DFT (r2SCAN) gives an added sulfur atom in amorphous WSi₂ (in one cell, at the highest saddle of the easiest endless path, with nearby atoms Si 2.11, Si 2.13, W 2.31 Å away) (remark: a learned potential made the glass) an imaginary local-mode frequency of S with the host fixed, lowest of three of 102 cm-1, a S vibrational frequency (host atoms fixed, middle of three modes) of 354 cm-1 and a ν_max of the three S modes (host fixed) of 461 cm-1.